Relaxed structures from a DFT study of these cases:
- an N dangling bond (backed by two Ga and one Al) with added F near the interface of Si3N4 on the polar faces of Al0.25Ga0.75N
- an N dangling bond (backed by two Ga and one Al) near the interface of Si3N4 on the polar faces of Al0.25Ga0.75N

They can include metastable forms and reference structures, such as a clean host or a free molecule. Learned potentials proposed many of the starting structures, and made any amorphous part.

A periodic cell (Al20FGa55H20N146Si50), relaxed in r2SCAN:
292
Lattice="11.4786 0 0 -0.4415 11.4701 0 -0.3003 -0.2072 23.7841" pbc="T T T"
N 10.33 1.159 0.419
N 0.073 6.591 0.534
N 1.977 0.269 0.647
N 7.027 1.957 0.741
N 9.189 4.397 0.696
N 3.858 2.704 0.844
N 0.788 3.503 0.838
N 6.095 4.997 0.768
N 10.636 9.671 0.808
N 4.2 11.061 0.752
N 3.145 5.765 0.925
N 8.352 7.353 0.914
N 2.163 8.8 0.873
N 7.474 10.392 0.889
Al 0.555 1.615 1.215
Ga 8.773 2.481 1.235
Al 9.276 10.935 1.249
Ga 6.499 0.227 1.28
Ga 10.188 7.832 1.324
Ga 5.739 3.174 1.397
Ga 10.974 4.845 1.411
Ga 1.836 6.988 1.389
Al 0.927 10.093 1.394
Ga 2.616 4.095 1.482
Ga 7.839 5.568 1.453
Al 4.785 6.262 1.512
N 5.292 7.996 1.457
Ga 3.956 9.271 1.49
Ga 3.519 0.951 1.639
Ga 7.021 8.606 1.567
N 0.46 1.666 3.15
N 8.836 2.483 3.228
N 9.254 10.921 3.169
N 6.54 0.169 3.282
N 10.996 4.803 3.317
N 10.159 7.812 3.282
N 0.889 10.09 3.289
N 5.705 3.27 3.354
N 2.596 4.023 3.421
N 7.848 5.524 3.373
N 1.768 7.078 3.389
N 3.512 0.962 3.495
N 4.812 6.19 3.451
N 7.076 8.618 3.495
N 3.869 9.353 3.464
Al 5.249 8.042 3.77
Ga 10.16 1.206 3.873
Ga 7.03 1.952 3.901
Ga 0.835 3.459 3.936
Ga 9.223 4.261 3.945
Ga 10.566 9.631 3.898
Ga 7.487 10.43 3.947
Ga 1.715 0.406 3.987
Ga 3.947 2.774 4.04
Al 6.117 5.008 4
Al 3.059 5.791 3.976
Ga 0.006 6.576 3.996
Ga 8.385 7.323 3.989
Al 2.161 8.84 3.996
Ga 4.394 11.101 4.052
N 10.138 1.21 5.843
N 5.214 8.11 5.798
N 1.715 0.441 5.923
N 7.015 1.932 5.883
N 0.793 3.509 5.901
N 9.276 4.275 5.894
N 6.143 5.009 5.881
N 3.002 5.821 5.886
N -0.014 6.536 5.946
N 8.37 7.334 5.923
N 2.164 8.836 5.902
N 10.559 9.638 5.857
N 7.447 10.46 5.907
N 3.923 2.743 5.965
N 4.402 11.123 5.999
Ga 6.976 8.625 6.441
Al 6.576 0.199 6.536
Ga 8.79 2.472 6.489
Ga 5.708 3.239 6.548
Ga 2.582 4.035 6.539
Al 11.003 4.779 6.512
Ga 7.902 5.54 6.501
Ga 4.807 6.328 6.472
Al 1.732 7.082 6.5
Ga 10.134 7.861 6.528
Al 3.927 9.333 6.474
Ga 9.233 10.903 6.52
Ga 3.487 0.947 6.577
Ga 0.4 1.721 6.568
Ga 0.846 10.119 6.564
N 6.554 0.212 8.439
N 8.774 2.491 8.441
N 11.006 4.783 8.412
N 7.845 5.549 8.436
N 1.732 7.094 8.388
N 6.957 8.623 8.415
N 3.936 9.322 8.388
N 3.438 0.994 8.539
N 0.43 1.693 8.537
N 5.651 3.274 8.505
N 2.62 3.998 8.496
N 4.844 6.316 8.458
N 10.12 7.911 8.472
N 0.858 10.189 8.534
N 9.231 10.911 8.48
Ga 9.211 4.306 9.021
Al 6.12 5.036 9.039
Ga -0.032 6.601 9.027
Ga 8.321 7.364 9.001
Al 5.238 8.091 9.007
Ga 10.097 1.227 9.109
Ga 6.998 1.989 9.097
Al 3.913 2.753 9.104
Ga 0.849 3.514 9.135
Ga 3.039 5.817 9.073
Ga 2.174 8.854 9.105
Ga 7.443 10.396 9.065
Ga 4.328 11.12 9.057
Al 1.733 0.45 9.178
Ga 10.57 9.689 9.191
N 9.191 4.323 10.946
N 6.131 5.018 10.938
N 8.341 7.397 10.919
N 5.217 8.108 10.902
N 3.908 2.774 11.007
N 2.97 5.854 11.025
N -0.023 6.652 10.954
N 7.44 10.416 11.036
N 4.274 11.054 11.011
N 1.703 0.465 11.117
N 10.071 1.3 11.057
N 7.043 1.981 11.073
N 0.814 3.503 11.133
N 2.185 8.813 11.079
N 10.564 9.762 11.216
Ga 10.961 4.876 11.522
Ga 4.789 6.301 11.535
Ga 6.479 0.161 11.602
Al 8.788 2.59 11.573
Ga 5.679 3.249 11.623
Ga 7.859 5.64 11.579
Ga 10.088 7.912 11.613
Ga 6.984 8.609 11.565
Al 3.93 9.273 11.608
Ga 3.5 0.98 11.697
Al 0.353 1.716 11.658
Al 1.669 7.078 11.671
Ga 2.6 4.074 11.761
Ga 9.131 11.029 11.755
Ga 0.949 10.118 11.873
H 0.211 1.531 13.234
H 3.857 1.174 13.301
N 6.092 -0.017 13.44
N 8.927 2.975 13.374
N 10.767 5.224 13.445
N 5.006 6.173 13.433
N 8.051 5.813 13.507
N 1.374 7.162 13.543
N 9.965 7.848 13.516
N 6.966 8.346 13.469
N 2.925 4.325 13.634
N 4.042 8.717 13.569
N 5.561 3.191 13.713
N 8.993 0.011 13.822
N 1.573 9.837 13.82
H 6.53 3.441 13.941
H -0.041 4.559 13.863
Si 9.12 4.597 13.929
Si 8.363 7.462 14.04
H 4.225 9.66 13.951
Si -0.236 6.86 14.109
Si 5.481 7.672 14.062
Si 4.525 4.726 14.163
H 0.429 2.68 14.264
Si 2.367 8.341 14.327
Si 5.556 1.353 14.397
H 9.309 11 14.363
Si 8.815 1.742 14.539
Si 6.935 11.203 14.538
N 0.54 3.406 14.987
N 7.23 1.426 15.127
Si 2.161 3.927 15.102
Si 0.883 10.61 15.106
N 1.512 0.82 15.347
N 10.655 10.669 15.507
N 9.175 4.337 15.596
N 10.068 1.854 15.747
N 3.377 2.769 15.664
N 4.642 0.518 15.779
N 5.675 7.729 15.782
N 8.415 7.92 15.762
N 4.655 4.934 15.881
N -0.406 6.795 15.856
N 6.579 10.281 15.929
Si 10.594 3.471 16
N 2.766 8.003 16.019
Si -0.122 0.826 16.106
Si 3.009 1.208 16.092
H 9.028 5.127 16.211
N 1.937 5.22 16.286
Si 6.996 8.663 16.403
H 6.609 2.26 16.665
Si 4.596 3.43 16.7
Si 9.793 7.609 16.739
N 1.249 10.019 16.745
Si 4.332 7.938 16.763
Si 5.151 10.902 16.833
Si 0.473 5.74 16.989
Si 3.433 5.402 17.073
Si -0.399 10.223 17.137
N 5.945 2.66 17.351
N 4.159 9.588 17.356
N 11.043 4.203 17.45
Si 2.446 9.138 17.476
N 2.604 1.33 17.737
H 6.793 6.13 17.737
N -0.184 0.344 17.826
N 10.248 8.948 17.762
N 9.394 6.45 17.921
N 3.617 3.959 18.035
N 4.068 6.691 17.978
N 6.93 8.877 18.148
H 2.035 0.607 18.153
H 8.919 2.145 18.182
N 6.513 0.205 18.258
N 0.594 6.711 18.409
Si 7.929 6.089 18.672
Si 5.992 1.763 18.813
Si 2.852 2.644 18.762
N 9.609 2.223 18.931
Si 10.046 3.903 18.899
Si 7.191 10.483 18.881
N 8.391 4.541 19.242
Si 10.582 6.472 19.204
N 2.021 8.774 19.172
Si 10.34 0.706 19.254
N 8.885 10.72 19.343
Si 10.083 9.311 19.458
N 4.285 1.974 19.69
Si 4.25 6.232 19.708
Si 6.363 8.161 19.706
Si 1.565 7.244 19.774
N 1.619 3.051 19.899
N 10.994 4.92 19.916
N 5.421 4.864 20.042
N 2.55 5.837 20.103
N 9.924 7.753 20.113
N 3.764 10.462 20.148
N 6.591 2.576 20.206
N 7.474 6.927 20.151
N 2.127 0.41 20.277
Si 7.151 4.199 20.341
N 4.8 7.801 20.28
N -0.038 9.951 20.303
N 6.629 9.768 20.381
Si 1.803 10.107 20.387
Si 1.218 4.657 20.463
Si 3.807 0.518 20.635
Si 5.008 3.28 20.612
N 10.993 1.038 20.934
Si 1.157 1.629 20.887
H -0.385 10.699 20.901
Si 8.785 7.363 21.31
Si 4.277 9.266 21.339
N 0.686 7.339 21.377
H 0.219 8.248 21.363
N 5.876 10.093 21.679
Si 7.623 10.096 21.8
N 8.491 0.307 22.011
N 7.338 4.394 22.077
N 2.381 9.754 22.069
N 4.504 3.537 22.221
N 0.821 4.831 22.171
N 9.581 6.012 22.201
N 8.527 8.772 22.203
H 7.632 0.781 22.307
N 3.849 0.876 22.327
Si 9.888 1.306 22.356
N 1.602 2.277 22.435
N 10.112 3.075 22.394
H 5.326 6.101 22.403
Si -0.126 6.235 22.492
Si 8.961 4.424 22.717
F 4.318 8.363 22.709
Si 5.723 4.751 22.809
Si 3.367 2.396 22.906
Si 0.365 3.385 22.902
Si 2.689 10.999 23.191
H 1.947 8.596 23.625
H 10.283 9.407 23.567
H 7.987 7.271 23.688
H 6.938 9.957 23.71

A periodic cell (Al20FGa55H20N146Si50, charge +2), relaxed in r2SCAN:
292
Lattice="11.4786 0 0 -0.4415 11.4701 0 -0.3003 -0.2072 23.7841" pbc="T T T"
H 7.213 10.354 0.038
N 10.206 1.194 0.475
N 0.06 6.619 0.532
N 9.182 4.402 0.688
N 6.071 5.005 0.737
N 6.999 1.965 0.76
N 3.851 2.695 0.817
N 0.758 3.508 0.849
N 10.564 9.672 0.818
N 4.309 11.098 0.804
N 1.641 0.408 0.938
N 3.095 5.783 0.933
N 8.299 7.356 0.895
N 2.129 8.894 0.85
N 5.196 8.028 1.019
N 7.474 10.425 1.011
Ga 8.747 2.494 1.259
Ga 10.145 7.846 1.327
Al 9.259 10.961 1.322
Al 0.409 1.668 1.37
Ga 5.702 3.169 1.411
Ga 10.962 4.865 1.413
Ga 7.827 5.56 1.438
Ga 1.8 7.036 1.392
Al 0.834 10.183 1.423
Ga 6.563 0.287 1.482
Ga 3.343 0.9 1.475
Ga 2.58 4.082 1.467
Al 4.743 6.209 1.486
Ga 7.013 8.633 1.53
Ga 3.861 9.363 1.558
N 9.225 10.934 3.233
N 0.358 1.748 3.277
N 8.788 2.511 3.253
N 10.967 4.842 3.316
N 10.099 7.837 3.282
N 0.859 10.076 3.328
N 6.527 0.21 3.399
N 3.487 0.957 3.401
N 5.664 3.316 3.356
N 2.578 4.05 3.407
N 7.818 5.542 3.356
N 4.819 6.317 3.386
N 1.738 7.111 3.377
N 6.936 8.607 3.433
N 3.889 9.332 3.457
Ga 1.678 0.442 3.947
Al 3.033 5.823 3.949
Ga 10.544 9.645 3.937
Ga 10.097 1.238 3.953
Ga 7.002 2.019 3.962
Ga 3.903 2.756 4.009
Ga 0.804 3.512 3.979
Ga 9.202 4.286 3.956
Al 6.089 5.051 3.989
Ga -0.036 6.608 3.998
Ga 8.329 7.337 3.974
Al 5.211 8.075 4.03
Al 2.125 8.856 4.021
Ga 7.457 10.428 3.982
Ga 4.341 11.155 4.069
N 1.692 0.464 5.908
N 10.095 1.232 5.9
N 6.988 1.964 5.917
N 3.896 2.756 5.942
N 0.773 3.547 5.927
N 9.25 4.305 5.9
N 6.106 5.045 5.866
N 2.994 5.847 5.862
N -0.034 6.564 5.943
N 8.332 7.365 5.905
N 5.189 8.134 5.901
N 2.159 8.857 5.912
N 10.535 9.656 5.884
N 7.421 10.457 5.925
N 4.367 11.138 6.005
Al 6.549 0.218 6.546
Ga 8.764 2.506 6.526
Ga 2.566 4.055 6.536
Al 10.98 4.808 6.528
Ga 7.874 5.564 6.503
Ga 4.773 6.324 6.528
Al 1.715 7.101 6.504
Ga 10.109 7.879 6.537
Ga 6.977 8.646 6.513
Al 3.89 9.371 6.537
Ga 3.45 0.972 6.583
Ga 0.382 1.742 6.572
Ga 5.67 3.265 6.551
Ga 0.827 10.15 6.567
Ga 9.211 10.92 6.55
N 6.538 0.225 8.446
N 10.989 4.802 8.422
N 7.828 5.568 8.434
N 1.721 7.109 8.388
N 3.921 9.343 8.424
N 3.422 1.014 8.544
N 0.417 1.709 8.542
N 8.757 2.513 8.465
N 5.632 3.295 8.504
N 2.609 4.016 8.493
N 4.827 6.33 8.482
N 10.103 7.923 8.476
N 6.947 8.636 8.451
N 0.845 10.206 8.539
N 9.213 10.926 8.499
Ga 9.197 4.326 9.033
Ga -0.044 6.615 9.031
Ga 8.314 7.372 9.023
Al 5.224 8.107 9.032
Ga 10.086 1.246 9.118
Ga 6.981 2.007 9.103
Al 3.898 2.772 9.108
Ga 0.836 3.529 9.135
Al 6.109 5.048 9.05
Ga 3.018 5.828 9.086
Ga 2.152 8.868 9.118
Ga 7.431 10.417 9.087
Ga 4.312 11.146 9.071
Al 1.718 0.467 9.184
Ga 10.557 9.703 9.195
N 6.129 5.027 10.941
N 8.341 7.403 10.934
N 5.215 8.118 10.918
N 3.903 2.785 11.014
N 9.186 4.333 10.956
N 2.963 5.861 11.03
N -0.023 6.662 10.954
N 7.436 10.426 11.047
N 4.266 11.07 11.021
N 1.702 0.479 11.131
N 10.069 1.311 11.063
N 7.036 1.991 11.078
N 0.809 3.513 11.134
N 2.18 8.822 11.085
N 10.56 9.773 11.218
Ga 10.958 4.886 11.521
Ga 4.783 6.306 11.529
Ga 6.477 0.172 11.6
Al 8.784 2.598 11.577
Ga 5.679 3.261 11.627
Ga 7.856 5.643 11.586
Ga 10.095 7.92 11.611
Ga 6.986 8.62 11.571
Al 3.926 9.286 11.61
Ga 3.501 0.995 11.681
Al 0.346 1.73 11.665
Al 1.667 7.086 11.67
Ga 2.59 4.082 11.762
Ga 9.13 11.04 11.756
Ga 0.943 10.128 11.868
H 0.21 1.535 13.243
H 3.943 1.215 13.33
N 6.081 -0.039 13.431
N 8.937 2.973 13.383
N 10.781 5.222 13.449
N 5.001 6.169 13.423
N 8.06 5.803 13.509
N 1.391 7.16 13.546
N 9.986 7.843 13.511
N 6.98 8.338 13.473
N 2.931 4.311 13.635
N 4.049 8.721 13.565
N 5.564 3.201 13.706
N 8.989 0.02 13.821
N 1.58 9.842 13.817
H 6.533 3.438 13.945
H -0.027 4.553 13.857
Si 9.134 4.593 13.93
H 4.242 9.664 13.943
Si 8.386 7.446 14.017
Si 5.485 7.664 14.038
Si 4.534 4.719 14.148
Si -0.218 6.855 14.105
H 0.433 2.668 14.259
Si 2.381 8.346 14.309
Si 5.502 1.338 14.351
H 9.296 10.996 14.357
Si 8.804 1.744 14.544
Si 6.928 11.215 14.519
N 0.548 3.39 14.989
N 7.207 1.426 15.111
Si 2.166 3.915 15.095
Si 0.874 10.605 15.096
N 1.499 0.813 15.363
N 10.645 10.655 15.514
N 9.197 4.339 15.601
N 3.381 2.751 15.671
N 8.449 7.889 15.739
N 4.625 0.489 15.78
N 10.057 1.847 15.773
N 5.683 7.712 15.758
N 4.667 4.925 15.872
N -0.377 6.795 15.861
N 6.584 10.27 15.899
Si 10.608 3.464 16.001
N 2.797 8.013 16.012
Si -0.135 0.813 16.108
Si 3.002 1.191 16.1
H 9.061 5.14 16.202
N 1.948 5.222 16.276
Si 7.023 8.642 16.312
H 6.605 2.231 16.598
Si 4.607 3.421 16.686
Si 9.815 7.592 16.732
N 1.249 10.005 16.734
Si 4.364 7.928 16.758
Si 5.161 10.882 16.798
Si 3.445 5.399 17.046
Si 0.492 5.739 16.992
Si -0.396 10.199 17.129
N 5.961 2.634 17.314
Si 2.466 9.13 17.419
N 4.188 9.574 17.398
N 11.079 4.189 17.454
H 6.853 6.061 17.676
N 2.574 1.299 17.753
N 10.268 8.925 17.78
N -0.162 0.309 17.852
N 9.45 6.434 17.93
H 1.814 0.697 18.049
N 3.621 3.963 18.026
N 4.081 6.683 17.971
N 7.009 8.816 18.042
H 8.995 2.129 18.161
N 6.519 0.151 18.255
N 0.629 6.717 18.429
Si 7.988 5.989 18.612
Si 2.823 2.656 18.721
Si 6.042 1.74 18.761
Si 7.229 10.402 18.828
N 9.653 2.196 18.941
Si 10.1 3.874 18.898
N 8.43 4.458 19.201
Si 10.613 6.472 19.227
N 2.074 8.79 19.154
Si 10.341 0.677 19.269
N 8.893 10.686 19.353
Si 10.066 9.286 19.464
N 4.274 1.988 19.628
Si 6.541 8.06 19.561
Si 4.295 6.171 19.669
Si 1.619 7.228 19.776
N 1.608 3.003 19.901
N 11.026 4.914 19.922
N 5.468 4.833 19.99
N 2.596 5.822 20.119
N 7.553 6.822 20.088
N 6.594 2.534 20.178
N 4.959 7.739 20.215
N 9.944 7.751 20.164
N 3.871 10.528 20.247
Si 7.197 4.144 20.317
N 6.595 9.671 20.261
Si 1.698 10.057 20.3
N 2.16 0.333 20.37
N -0.042 9.922 20.359
Si 1.235 4.628 20.481
Si 3.808 0.64 20.613
Si 5.027 3.271 20.573
Si 1.149 1.585 20.923
Si 4.892 9.325 20.914
H -0.385 10.707 20.922
N 10.99 0.967 20.969
Si 8.756 7.341 21.322
N 0.746 7.346 21.404
H 0.188 8.198 21.353
N 3.133 9.815 21.549
Si 7.328 10.063 21.818
N 8.386 0.254 22.041
N 7.372 4.333 22.052
N 4.508 3.551 22.176
N 0.832 4.798 22.187
N 9.594 5.996 22.199
N 8.275 8.718 22.171
N 4.144 0.925 22.256
H 5.432 6.049 22.295
H 7.599 0.777 22.448
Si 9.823 1.254 22.396
N 1.675 2.241 22.428
N 10.129 3.029 22.389
N 5.577 10.079 22.37
Si -0.114 6.213 22.505
Si 8.985 4.393 22.71
Si 5.754 4.713 22.772
Si 3.422 2.368 22.898
Si 0.391 3.334 22.916
Si 4.138 10.857 22.878
F 4.641 7.765 23.351
H 1.906 8.648 23.615
H 10.215 9.444 23.578
H 7.948 7.302 23.668

A periodic cell (Al20FGa55H20N146Si50, charge +2), relaxed in r2SCAN:
292
Lattice="11.4786 0 0 -0.4415 11.4701 0 -0.3003 -0.2072 23.7841" pbc="T T T"
N 10.21 1.197 0.516
N 0.062 6.605 0.536
N 9.181 4.389 0.701
N 6.073 4.997 0.746
N 7.552 10.399 0.659
N 7.005 1.978 0.765
N 3.846 2.694 0.821
N 10.585 9.659 0.819
N 4.275 11.082 0.788
N 1.646 0.404 0.938
N 0.766 3.504 0.855
N 8.327 7.321 0.923
N 2.125 8.88 0.854
N 3.103 5.778 0.952
N 5.202 8.021 1.035
Ga 6.62 0.244 1.333
Ga 8.748 2.493 1.263
Ga 10.162 7.83 1.335
Al 9.27 10.95 1.304
Al 0.416 1.667 1.383
Ga 5.7 3.156 1.416
Ga 10.961 4.853 1.418
Ga 1.798 7.021 1.399
Al 0.842 10.179 1.432
Ga 3.342 0.909 1.492
Ga 2.58 4.078 1.479
Ga 7.828 5.543 1.453
Al 4.754 6.192 1.508
Ga 7.076 8.665 1.451
Ga 3.845 9.353 1.574
N 9.218 10.921 3.205
N 6.547 0.177 3.291
N 0.366 1.74 3.285
N 8.794 2.506 3.255
N 10.969 4.835 3.322
N 10.108 7.833 3.288
N 0.864 10.073 3.333
N 3.493 0.953 3.408
N 5.664 3.305 3.359
N 2.579 4.044 3.417
N 7.818 5.531 3.369
N 4.824 6.305 3.4
N 1.739 7.105 3.383
N 6.939 8.619 3.361
N 3.888 9.324 3.461
Ga 10.097 1.23 3.944
Ga 7.004 1.989 3.919
Ga 10.546 9.639 3.933
Ga 1.685 0.436 3.959
Ga 3.907 2.753 4.016
Ga 0.805 3.507 3.987
Ga 9.203 4.279 3.963
Al 6.094 5.036 3.999
Al 3.035 5.817 3.957
Ga -0.034 6.6 4.006
Ga 8.327 7.337 3.951
Al 5.222 8.07 4.01
Al 2.124 8.849 4.028
Ga 7.456 10.423 3.958
Ga 4.367 11.151 4.037
N 1.696 0.46 5.914
N 10.098 1.226 5.892
N 6.988 1.948 5.888
N 3.897 2.753 5.947
N 0.774 3.544 5.934
N 9.252 4.301 5.905
N 6.108 5.038 5.872
N 2.995 5.845 5.867
N -0.034 6.561 5.949
N 8.329 7.367 5.887
N 5.199 8.132 5.883
N 2.161 8.854 5.915
N 10.536 9.655 5.879
N 7.421 10.454 5.902
N 4.379 11.136 5.98
Al 6.553 0.213 6.538
Ga 8.76 2.499 6.515
Ga 5.676 3.254 6.545
Ga 2.568 4.052 6.542
Al 10.981 4.805 6.533
Ga 7.876 5.565 6.499
Ga 4.777 6.323 6.525
Al 1.716 7.098 6.509
Ga 10.106 7.877 6.531
Ga 6.98 8.646 6.508
Al 3.898 9.37 6.525
Ga 9.21 10.917 6.544
Ga 3.458 0.966 6.579
Ga 0.382 1.739 6.574
Ga 0.828 10.147 6.57
N 6.539 0.225 8.438
N 10.989 4.803 8.426
N 7.828 5.572 8.431
N 1.721 7.11 8.392
N 6.947 8.639 8.445
N 3.923 9.345 8.414
N 3.425 1.012 8.54
N 0.416 1.709 8.543
N 8.755 2.513 8.457
N 5.634 3.293 8.5
N 2.609 4.017 8.497
N 4.827 6.333 8.48
N 10.101 7.924 8.472
N 0.845 10.206 8.54
N 9.211 10.926 8.493
Ga 9.195 4.326 9.031
Al 6.109 5.049 9.048
Ga -0.045 6.618 9.034
Ga 8.313 7.375 9.024
Al 5.224 8.11 9.031
Ga 10.084 1.247 9.116
Ga 6.981 2.006 9.103
Al 3.9 2.771 9.107
Ga 0.835 3.531 9.139
Ga 3.019 5.831 9.09
Ga 2.155 8.87 9.119
Ga 7.43 10.419 9.087
Ga 4.314 11.145 9.071
Al 1.719 0.468 9.184
Ga 10.555 9.704 9.195
N 6.127 5.031 10.94
N 8.338 7.409 10.934
N 5.213 8.125 10.917
N 3.901 2.789 11.013
N 9.184 4.338 10.955
N 2.963 5.867 11.033
N -0.025 6.668 10.958
N 7.433 10.431 11.046
N 4.265 11.073 11.02
N 1.7 0.483 11.129
N 10.065 1.315 11.062
N 7.034 1.996 11.077
N 0.807 3.518 11.137
N 2.179 8.828 11.088
N 10.557 9.778 11.217
Ga 10.956 4.892 11.525
Ga 4.783 6.313 11.533
Ga 6.475 0.177 11.604
Al 8.781 2.604 11.579
Ga 5.676 3.266 11.627
Ga 7.854 5.649 11.588
Ga 10.091 7.926 11.615
Ga 6.983 8.625 11.576
Al 3.924 9.291 11.614
Ga 3.498 0.999 11.686
Al 0.344 1.734 11.665
Al 1.665 7.091 11.676
Ga 2.589 4.088 11.764
Ga 9.127 11.045 11.758
Ga 0.941 10.133 11.87
H 0.204 1.542 13.243
H 3.926 1.215 13.327
N 6.079 -0.027 13.434
N 8.932 2.982 13.384
N 5.002 6.181 13.428
N 10.777 5.234 13.455
N 8.057 5.814 13.511
N 9.981 7.854 13.515
N 6.975 8.348 13.478
N 2.925 4.327 13.638
N 1.387 7.169 13.554
N 4.045 8.731 13.571
N 5.559 3.209 13.708
N 8.984 0.027 13.825
N 1.572 9.85 13.822
H 6.528 3.447 13.946
H -0.031 4.566 13.863
Si 9.13 4.603 13.934
H 4.237 9.674 13.949
Si 8.381 7.458 14.025
Si -0.224 6.87 14.115
Si 5.482 7.676 14.05
Si 4.529 4.732 14.151
H 0.433 2.679 14.266
Si 2.376 8.357 14.317
Si 5.505 1.348 14.359
H 9.292 11.004 14.361
Si 8.802 1.752 14.547
Si 6.923 11.221 14.527
N 0.546 3.402 14.994
N 7.206 1.435 15.116
Si 2.161 3.934 15.101
Si 0.866 10.61 15.102
N 1.494 0.819 15.361
N 10.638 10.662 15.521
N 9.192 4.35 15.604
N 3.376 2.767 15.67
N 8.444 7.903 15.745
N 4.621 0.5 15.782
N 10.056 1.86 15.772
N 5.678 7.73 15.772
N 4.659 4.941 15.874
N -0.386 6.82 15.874
N 6.572 10.28 15.907
Si 10.606 3.478 16.006
N 2.792 8.036 16.022
Si -0.138 0.823 16.106
Si 2.998 1.205 16.094
H 9.057 5.154 16.201
N 1.936 5.241 16.285
Si 7.023 8.657 16.333
H 6.602 2.243 16.6
Si 4.603 3.436 16.686
Si 9.803 7.613 16.75
N 1.237 10.013 16.742
Si 4.356 7.945 16.772
Si 5.155 10.894 16.811
Si 3.438 5.414 17.049
Si 0.48 5.763 17.007
Si -0.407 10.212 17.14
N 5.956 2.647 17.314
Si 2.455 9.15 17.439
N 4.179 9.589 17.427
N 11.072 4.214 17.456
N 2.569 1.32 17.746
H 6.848 6.063 17.661
N -0.16 0.327 17.849
N 10.246 8.95 17.807
N 3.62 3.977 18.026
N 9.44 6.458 17.951
N 4.065 6.696 17.978
H 1.823 0.708 18.051
H 8.985 2.156 18.143
N 7.032 8.823 18.059
N 6.495 0.158 18.269
N 0.608 6.747 18.447
Si 7.972 5.996 18.61
Si 2.821 2.672 18.718
Si 6.037 1.75 18.76
N 9.645 2.221 18.919
Si 10.089 3.9 18.895
Si 7.183 10.404 18.893
N 8.419 4.465 19.195
N 2.04 8.832 19.182
Si 10.345 0.712 19.25
Si 10.59 6.508 19.26
N 8.864 10.739 19.359
Si 10.01 9.314 19.489
N 4.27 1.985 19.63
Si 6.555 8.081 19.586
Si 4.288 6.172 19.672
Si 1.607 7.252 19.788
N 1.609 3.03 19.893
N 11.014 4.934 19.927
N 5.455 4.827 19.993
N 2.583 5.841 20.125
N 7.526 6.798 20.094
N 6.594 2.536 20.176
N 4.951 7.721 20.225
N 9.882 7.782 20.207
N 2.137 0.351 20.325
Si 7.191 4.151 20.317
N 6.561 9.676 20.297
Si 1.607 10.074 20.339
N -0.115 9.947 20.408
N 3.846 10.498 20.41
Si 1.226 4.648 20.48
Si 3.781 0.641 20.602
Si 5.028 3.265 20.58
Si 4.975 9.32 20.839
N 10.986 1.014 20.944
Si 1.138 1.612 20.899
H -0.451 10.765 20.935
H 8.696 -0.136 21.074
N 0.712 7.348 21.404
Si 8.697 7.297 21.36
H 0.142 8.192 21.36
N 2.973 9.838 21.601
N 8.614 0.032 22.081
N 7.373 4.325 22.055
N 4.509 3.546 22.184
N 0.829 4.797 22.189
N 9.589 5.965 22.203
N 4.11 0.932 22.252
H 5.451 6.035 22.292
N 8.104 8.532 22.317
N 1.671 2.244 22.419
N 10.133 3.013 22.421
Si 9.834 1.231 22.467
Si -0.13 6.202 22.506
N 5.423 9.892 22.486
Si 7.373 10.008 22.645
Si 8.983 4.37 22.721
Si 5.763 4.702 22.779
Si 3.409 2.381 22.901
Si 0.39 3.332 22.919
Si 3.91 10.838 22.863
H 5.28 9.113 23.127
F 4.508 7.625 23.378
H 1.901 8.625 23.619
H 10.279 9.432 23.579
H 7.995 7.28 23.689
